Calculated properties

Calculations on Fe7Sn [#139] (-3% axial strain along [001] at fixed cross-section) with PET-OMat-S (machine-learned potential) yield a strain-induced change in total energy of 5.523 meV/atom and a uniaxial normal stress (compression negative) of -4.802 GPa.
With rVV10, we obtain for NiAgCu5 [#160] (remark: doubtful: it includes the strain energy of another functional's geometry) an E_form of 0.11 eV per atom.
With PBEsol, we obtain for Ba2PdS [#227] a mean atomic volume of 32.4 Å^3/atom.
With r²SCAN+D3(BJ), we obtain for C31H19N3 [#9] (biaxial ε∥ = -0.5%, (001) plane) (remark: doubtful: the cell isn't fully relaxed) a theoretical smallest direct gap of 2.527 eV.
With r2SCAN, we obtain for scheelite zirconium germanate (shear strain of +2.25% between the [100] and [001] directions) a strain-induced change in total energy of 1.343 meV/atom and a shear stress σs of 1.804 GPa.
Calculations on molysite (FeCl3) [R-3] with HSE06 (remark: not the ground state) yield a theoretical band-gap energy of 2.81 eV.
With LDA, we obtain for Ti4CoAl3 [#8] (biaxial ε∥ = +1%, (001) plane) a theoretical band-gap energy of 0.00 eV.
With rev-vdW-DF2, we obtain for NbSn4S8Se2 [#156] (shear strain of +1.5% between the [11-20] and [0001] directions) a theoretical band-gap energy of 0.00 eV.
Calculations on Rb2Ag2ZrSe4 [#21] (P = 4 GPa) with HSE06 yield a theoretical band-gap energy of 2.52 eV.
With TASK, we obtain for CdI2-type hafnium disulfide (+1% [0001] uniaxial strain) a conduction-band effective mass of 0.63 m₀.
Calculations on RhCo3Ni2Ga6 [#139] (in the unit cell of RhCo3Ni2Al6) with r2SCAN yield a DOS within ~0.4 eV of EF of 0.335 states/eV per atom and an electron spin polarization in an energy window around EF of 13.11 %.
Calculations on NaSbV4O12 [P-1] with PBEsol (remark: doubtful) yield a mh* (harmonic average over directions) of 4.150 m₀.
With r2SCAN, we obtain for Nb3W2Mo3 [Immm] (+2% biaxial strain in the (001) plane) a theoretical band-gap energy of 0.00 eV.
With PBEsol0, we obtain for Pb3Si3N8 [#174] (biaxial ε∥ = -0.8%, (0001) plane) a theoretical smallest direct gap of 2.046 eV.
Calculations on B2Al3N3P2 [#160] with SevenNet-0 (machine-learned potential) yield an elastic stiffness constant C11 of 112.4 GPa, an elastic stiffness constant C12 of 221.9 GPa, an elastic stiffness constant C13 of 98.03 GPa, an elastic stiffness constant C33 of 346.2 GPa and an elastic stiffness constant C44 of 44.25 GPa.
Calculations on Mg2ScNi9 [#166] with GAM (remark: doubtful: it includes the strain energy of another functional's geometry) yield an E_form of -0.06 eV per atom.
With PET-MAD-S 1.6 (machine-learned potential), we obtain for AuCu2Hg [#119] an elastic stiffness constant C11 of 118.1 GPa, an elastic stiffness constant C12 of 132.6 GPa, an elastic stiffness constant C13 of 101.2 GPa, an elastic stiffness constant C33 of 144.1 GPa and an elastic stiffness constant C44 of 23.55 GPa.
Calculations on FeCo2Rh [Pmm2] with PBEsol (remark: not the ground state) yield a DOS within ~0.2 eV of EF of 1.438 states/eV per atom, a mean magnitude of the group velocity on the Fermi surface of 2.198 10⁵ m/s, an electron spin polarization in an energy window around EF of -0.09 %, a largest single-site spin moment (m_max) of 2.482 μ_B and a relative energy vs. the I-4m2 polymorph of 3.69 meV/atom.
Calculations on SrGaP2O8 [C2/m] with PBEsol yield a reflectance R at λ = 589 nm of 3.564 %, an optical constant n at 589 nm of 1.421, an extinction coefficient at 589 nm of 0.181, an optical constant n at 193 nm of 2.085 and an extinction coefficient at 193 nm of 0.104.
With HSE06, we obtain for Cd3MnS3Se [Amm2] (+2% biaxial strain in the (001) plane, other dimensions held) a net spin moment of 0.62 μB per atom.
With r2SCAN, we obtain for ordered PbMgS0.5Se1.5 [#156] a mh* (harmonic average over directions) of 0.610 m₀.
Calculations on FeRu3 [#139] with PBEsol (remark: not the ground state) yield an elastic stiffness constant C12 of 214.7 GPa, an elastic stiffness constant C13 of 192.9 GPa, an elastic stiffness constant C33 of 381.8 GPa, an elastic stiffness constant C44 of 222.3 GPa, a largest single-site spin moment (m_max) of 1.217 μ_B and a VRH Poisson's ratio of 0.240.
Calculations on ordered Cs0.5Li0.5O4Br0.5Cl0.5 [#160] with LDA yield a mean atomic volume of 14.2 Å^3/atom.
With mBEEF, we obtain for MnIr3Al2 [#164] a net spin moment of 0.70 μB per atom.
Calculations on Sc4SeS2 [#166] with SevenNet-0 (machine-learned potential) yield an elastic stiffness constant C44 of 31.13 GPa, a VRH Poisson's ratio of 0.322, a speed of sound (longitudinal, polycrystalline) of 4.903 km/s, a transverse wave speed cT in a polycrystalline solid of 2.510 km/s and a Debye temperature from elastic constants of 304.9 K.
Calculations on MnFe3Co [#107] (in the unit cell of MnFe3Pt) with PBEsol+DMFT yield a maximum dynamically screened moment of a d shell in the paramagnetic state of 3.248 μ_B and a largest instantaneous d-shell magnetic moment of 3.484 μ_B.
With PBEsol, we obtain for Mn2Au3Al [#99] a mean atomic volume of 15.9 Å^3/atom.
With r2SCAN, we obtain for nickel diselenide [#12] (biaxial ε∥ = +3.6%, (001) plane) a DOS within ~0.2 eV of EF of 0.537 states/eV per atom, a strain-induced change in total energy of 21.24 meV/atom and an avg. in-plane stress (+ = tension) of 5.007 GPa.
With HSE06, we obtain for RuPd4NiSi3 [#38] an E_form of -0.71 eV per atom.
Calculations on LuTiTaO6 [#163] with HSE06 yield an E_form of -3.32 eV per atom.
With LDA, we obtain for BaCa2Ag3O6 [#12] (in the unit cell of BaSr2Ag3O6) a DOS within ~0.4 eV of EF of 0.184 states/eV per atom.
In the lab, TiCo (Pm-3m) shows a = 2.986 Å (CsCl type). Calculations on CsCl-type TiCo with r2SCAN yield a lattice parameter a of 2.988 Å, a crystal density of 6.646 g/cc and a mean nearest-neighbour distance of 2.588 Å.